Calculated properties

We ran RPBE on r²SCAN geometries on Y-for-Ir substitution in amorphous Ir45Ta55 (mean across local environments, one per site) (remark: not checked against measurements; a learned potential made the glass; only 2 sites gave a value) and found that its site-substitution energy against elemental bulk Y and Ir is 2.29 eV.

We ran rev-vdW-DF2 on substitutional Nb at the Cu site 1.0 Å below the Al-terminated θ-CuAl2(001) surface (remark: this method missed its lab check on pure metals) and found that its formation energy of substitutional Nb on the Cu site (referenced to the elemental solids) is 0.91 eV.

We ran rev-vdW-DF2 on Nb in place of one Cu atom 1.2 Å below the Cu(110) surface (remark: this method missed its lab check on pure metals) and found that its formation energy of substitutional Nb on the Cu site (referenced to the elemental solids) is 1.09 eV and its segregation energy ΔE_seg referenced to a like site 3.7 Å beneath the surface (negative values favour this site) is -0.08 eV.

When K on Zr's site in amorphous Zr41Si11N48 (mean over sites) is calculated with r2SCAN (remark: not checked against measurements; a learned potential made the glass), the site-substitution energy against elemental bulk K and Zr is 3.94 eV.

We ran PBEsol on r²SCAN geometries on K-for-Ni substitution in amorphous Ni55W45 (mean across local environments, one per site) (remark: not checked against measurements; a learned potential made the glass) and found that its site-substitution energy against elemental bulk K and Ni is 6.26 eV.

We ran RPBE on r²SCAN geometries on Ga on Mo's site in amorphous MoN (mean over sites) (remark: not checked against measurements; a learned potential made the glass) and found that its site-substitution energy against elemental bulk Ga and Mo is 1.44 eV.

When Sn-doped ferromagnetic Ni(100) (one Ni site substituted, 3.4 Å below the surface) is calculated with RPBE on rescaled rev-vdW-DF2 geometries (remark: the same calculation in rev-vdW-DF2 missed its lab check on pure metals), the substitution energy of Sn for Ni, Sn from solid α-Sn, Ni returned to ferromagnetic solid Ni is -0.04 eV and the segregation energy ΔE_seg referenced to a like site 5.2 Å beneath the surface (negative values favour this site) is 0.01 eV.

We ran rev-vdW-DF2 on H in place of one Ir atom 0.7 Å below the stepped Ir(211) surface (H sits at the side of the vacancy, whose formation is included) (remark: this method missed its lab check on pure metals; metastable, as the impurity lies lower away from the site) and found that its E_sub(H_Ir), references ½ H2 gas and solid Ir is 0.90 eV and its segregation energy ΔE_seg referenced to a like site 4.6 Å beneath the surface (negative values favour this site) is -1.14 eV.

We ran r²SCAN+rVV10 on rescaled rev-vdW-DF2 geometries on Sn in place of one Si atom 0.5 Å below the Si/Ti-terminated C54-TiSi2(131) surface (axes a < b < c) (remark: the same calculation in rev-vdW-DF2 missed its lab check on pure metals) and found that its substitutional defect formation energy with chemical potentials from solid α-Sn and solid Si is 0.35 eV and its segregation energy ΔE_seg referenced to a like site 4.6 Å beneath the surface (negative values favour this site) is -1.00 eV.

We ran r²SCAN+rVV10 on rescaled rev-vdW-DF2 geometries on a substitutional S atom in the top layer of Ti(0001) (remark: the same calculation in rev-vdW-DF2 missed its lab check on pure metals; magnetic, but relaxed without spin) and found that its reaction energy for substituting S for Ti, consuming H2S(g) and releasing H2(g) and Ti(s) is -3.04 eV and its segregation energy ΔE_seg referenced to a like site 4.5 Å beneath the surface (negative values favour this site) is -1.69 eV.

When B on Ta's site in amorphous Ni50Ta50 (mean over sites) is calculated with PBEsol on r²SCAN geometries (remark: not checked against measurements; a learned potential made the glass; only 2 sites gave a value), the site-substitution energy against elemental bulk B and Ta is 0.14 eV.

When Mg on Ta's site in amorphous Ir45Ta55 (mean over sites) is calculated with r2SCAN (remark: not checked against measurements; a learned potential made the glass; only 2 sites gave a value), the site-substitution energy against elemental bulk Mg and Ta is 0.91 eV.